Crystal	Symmetry	System	Theory	Result
HfNb4	Fmmm	-	HSE06	density of states within about 0.4 eV of the Fermi energy 1.093 states/eV per atom
Ga4Sb3P	P-43m	-	MS-PBEl	mixing energy relative to GaP and GaSb in the F-43m structure 47.18 meV atom⁻¹
1T-HfSe2	-	-1% uniaxial strain along [0001]	PET-OMat-S+D3(BJ) (machine-learned potential)	E_strain 0.406 meV atom⁻¹; σ (uniaxial, tension positive) -0.553 GPa
MgY2HfO6	R-3	-	GGA-PBEsol	total (electronic + ionic) dielectric constant 18.3